Calculated properties

Boltzmann equation in r2SCAN+rVV10 predicts that InSiSe3 in P-31m has a r2SCAN BTE coherent share of κ_lat at 300 K of 3.58 %, a lattice thermal conductivity anisotropy ratio κ_max/κ_min at 300 K (BTE, r2SCAN) of 2.76, a smallest eigenvalue of the κL tensor at 300 K (r2SCAN-BTE) of 1.54 W/(m·K), a mean fractional phonon linewidth at T = 300 K from r²SCAN Boltzmann transport calculations of 1.78 % and an orientation-averaged phonon thermal conductivity at 300 K from r²SCAN Boltzmann transport calculations of 3.35 W/(m·K). Boltzmann equation in r2SCAN gives InGa2AlO6 in C2/c a r2SCAN BTE coherent share of κ_lat at 300 K of 2.68 %, a lattice thermal conductivity anisotropy ratio κ_max/κ_min at 300 K (BTE, r2SCAN) of 1.62, a κ_lat along the lowest-conductivity axis (T = 300 K, r²SCAN) of 10.4 W/(m·K), a mean fractional phonon linewidth at T = 300 K from r²SCAN Boltzmann transport calculations of 1.17 % and an orientation-averaged phonon thermal conductivity at 300 K from r²SCAN Boltzmann transport calculations of 13.18 W/(m·K). Boltzmann equation in r2SCAN gives CuMn4GaS8 in F-43m a r2SCAN BTE coherent share of κ_lat at 300 K of 6.00 % and a mean fractional phonon linewidth at T = 300 K from r²SCAN Boltzmann transport calculations of 2.30 %. Boltzmann equation in r2SCAN gives MgSiAsP in I2_12_12_1 a r2SCAN BTE coherent share of κ_lat at 300 K of 0.62 %, a lattice thermal conductivity anisotropy ratio κ_max/κ_min at 300 K (BTE, r2SCAN) of 1.16, a smallest eigenvalue of the κL tensor at 300 K (r2SCAN-BTE) of 16.45 W/(m·K), a mean fractional phonon linewidth at T = 300 K from r²SCAN Boltzmann transport calculations of 0.59 % and a lattice thermal conductivity (κxx + κyy + κzz)/3 at 300 K in r2SCAN of 17.7 W/(m·K). Boltzmann equation in r2SCAN+rVV10 gives Ca2(O2)Cl2 in C2/m a r2SCAN BTE coherent share of κ_lat at 300 K of 4.02 % and a mean fractional phonon linewidth at T = 300 K from r²SCAN Boltzmann transport calculations of 2.50 %. Boltzmann equation in r2SCAN predicts that NaH2AsO4·H2O in P2_12_12_1 has a r2SCAN BTE coherent share of κ_lat at 300 K of 47.31 %, a lattice thermal conductivity anisotropy κ_max/κ_min at 300 K (r2SCAN) of 1.26, a κ_lat along the lowest-conductivity axis (T = 300 K, r²SCAN) of 1.36 W/(m·K), an average frequency-normalised phonon broadening at 300 K at the r2SCAN level of 6.9 % and an orientation-averaged phonon thermal conductivity at 300 K from r²SCAN Boltzmann transport calculations of 1.49 W/(m·K). Boltzmann equation in r2SCAN+rVV10 gives GeS2 in Ibam a r2SCAN BTE coherent share of κ_lat at 300 K of 1.53 %, a lattice thermal conductivity anisotropy ratio κ_max/κ_min at 300 K (BTE, r2SCAN) of 22.20, a smallest eigenvalue of the κL tensor at 300 K (r2SCAN-BTE) of 0.85 W/(m·K), a mean fractional phonon linewidth at T = 300 K from r²SCAN Boltzmann transport calculations of 2.12 % and an average lattice thermal conductivity at 300 K (r2SCAN+rVV10) of 6.9 W/(m·K). Boltzmann equation in r2SCAN+D4 predicts that epsilon-MoO3 has a r2SCAN BTE coherent share of κ_lat at 300 K of 3.10 %, an orientation-averaged phonon thermal conductivity at 300 K from r²SCAN Boltzmann transport calculations of 8.13 W/(m·K), a mode-averaged phonon linewidth normalized by frequency at 300 K in r2SCAN with van der Waals corrections of 2.1 %, a smallest eigenvalue of the κL tensor at 300 K (r2SCAN-BTE) of 2.23 W/(m·K) and a maximum-to-minimum directional phonon thermal conductivity ratio at 300 K from vdW-corrected r²SCAN of 5.73. Boltzmann equation in r2SCAN predicts that chalcopyrite BeGeAs2 has a r2SCAN BTE coherent share of κ_lat at 300 K of 0.00 %, a lattice thermal conductivity anisotropy ratio κ_max/κ_min at 300 K (BTE, r2SCAN) of 1.02, a smallest eigenvalue of the κL tensor at 300 K (r2SCAN-BTE) of 45.25 W/(m·K), an average frequency-normalised phonon broadening at 300 K at the r2SCAN level of 0.2 % and a lattice thermal conductivity (κxx + κyy + κzz)/3 at 300 K in r2SCAN of 45.99 W/(m·K). Boltzmann equation in r2SCAN predicts that BaCaMgP2 in Cmc2_1 has a r2SCAN BTE coherent share of κ_lat at 300 K of 4.36 %, a lattice thermal conductivity anisotropy ratio κ_max/κ_min at 300 K (BTE, r2SCAN) of 1.78, a smallest eigenvalue of the κL tensor at 300 K (r2SCAN-BTE) of 2.05 W/(m·K), a mean fractional phonon linewidth at T = 300 K from r²SCAN Boltzmann transport calculations of 1.65 % and a lattice thermal conductivity (κxx + κyy + κzz)/3 at 300 K in r2SCAN of 2.76 W/(m·K). Boltzmann equation in r2SCAN+rVV10 predicts that Cu2HgSnTe2Se2 in C2 has a r2SCAN BTE coherent share of κ_lat at 300 K of 4.25 % and a mean fractional phonon linewidth at T = 300 K from r²SCAN Boltzmann transport calculations of 3.36 %. Boltzmann equation in r2SCAN predicts that GeSi2O6 in C2/c has a r2SCAN BTE coherent share of κ_lat at 300 K of 11.67 %, a lattice thermal conductivity anisotropy κ_max/κ_min at 300 K (r2SCAN) of 1.78, a κ_lat along the lowest-conductivity axis (T = 300 K, r²SCAN) of 2.78 W/(m·K), an average frequency-normalised phonon broadening at 300 K at the r2SCAN level of 2.8 % and an orientation-averaged phonon thermal conductivity at 300 K from r²SCAN Boltzmann transport calculations of 4.02 W/(m·K). Boltzmann equation in r2SCAN predicts that CaHfN2 in R-3m has a r2SCAN BTE coherent share of κ_lat at 300 K of 1.44 %, a lattice thermal conductivity anisotropy ratio κ_max/κ_min at 300 K (BTE, r2SCAN) of 1.64, a smallest eigenvalue of the κL tensor at 300 K (r2SCAN-BTE) of 10.29 W/(m·K), an average frequency-normalised phonon broadening at 300 K at the r2SCAN level of 2.2 % and an orientation-averaged phonon thermal conductivity at 300 K from r²SCAN Boltzmann transport calculations of 14.65 W/(m·K). Boltzmann equation in r2SCAN gives defect chalcopyrite ZnAl2Te4 a r2SCAN BTE coherent share of κ_lat at 300 K of 0.59 %, a lattice thermal conductivity anisotropy κ_max/κ_min at 300 K (r2SCAN) of 1.09, a κ_lat along the lowest-conductivity axis (T = 300 K, r²SCAN) of 6.00 W/(m·K), an average frequency-normalised phonon broadening at 300 K at the r2SCAN level of 0.7 % and an orientation-averaged phonon thermal conductivity at 300 K from r²SCAN Boltzmann transport calculations of 6.19 W/(m·K). Boltzmann equation in r2SCAN+rVV10 gives rock-salt BaTe in Fm-3m a r2SCAN BTE coherent share of κ_lat at 300 K of 0.48 %, a lattice thermal conductivity anisotropy ratio κ_max/κ_min at 300 K (BTE, r2SCAN) of 1.00, a smallest eigenvalue of the κL tensor at 300 K (r2SCAN-BTE) of 9.78 W/(m·K), a mean fractional phonon linewidth at T = 300 K from r²SCAN Boltzmann transport calculations of 0.86 % and an orientation-averaged phonon thermal conductivity at 300 K from r²SCAN Boltzmann transport calculations of 9.78 W/(m·K). Boltzmann equation in r2SCAN gives LuInO3 in P6_3cm a r2SCAN BTE coherent share of κ_lat at 300 K of 5.00 %, a lattice thermal conductivity anisotropy ratio κ_max/κ_min at 300 K (BTE, r2SCAN) of 1.22, a κ_lat along the lowest-conductivity axis (T = 300 K, r²SCAN) of 8.76 W/(m·K), a mean fractional phonon linewidth at T = 300 K from r²SCAN Boltzmann transport calculations of 2.05 % and an orientation-averaged phonon thermal conductivity at 300 K from r²SCAN Boltzmann transport calculations of 9.41 W/(m·K). Boltzmann equation in r2SCAN+rVV10 gives AgCuZnSiTe4 in I-4 a r2SCAN BTE coherent share of κ_lat at 300 K of 3.00 %, a lattice thermal conductivity anisotropy ratio κ_max/κ_min at 300 K (BTE, r2SCAN) of 1.27, a smallest eigenvalue of the κL tensor at 300 K (r2SCAN-BTE) of 2.34 W/(m·K), a mean fractional phonon linewidth at T = 300 K from r²SCAN Boltzmann transport calculations of 2.00 % and an average lattice thermal conductivity at 300 K (r2SCAN+rVV10) of 2.76 W/(m·K). Boltzmann equation in r2SCAN+rVV10 gives Bi4SeS2 in R-3m a r2SCAN BTE coherent share of κ_lat at 300 K of 7.98 % and a mean fractional phonon linewidth at T = 300 K from r²SCAN Boltzmann transport calculations of 3.63 %. When LiInS2 (Pna21) is measured, the thermal conductivity is 0.076 W/(cm K). Boltzmann equation in r2SCAN gives beta-NaFeO2-type LiInS2 a r2SCAN BTE coherent share of κ_lat at 300 K of 1.54 %, a lattice thermal conductivity anisotropy ratio κ_max/κ_min at 300 K (BTE, r2SCAN) of 1.22, a smallest eigenvalue of the κL tensor at 300 K (r2SCAN-BTE) of 5.95 W/(m·K), a mean fractional phonon linewidth at T = 300 K from r²SCAN Boltzmann transport calculations of 1.19 % and a lattice thermal conductivity (κxx + κyy + κzz)/3 at 300 K in r2SCAN of 6.43 W/(m·K).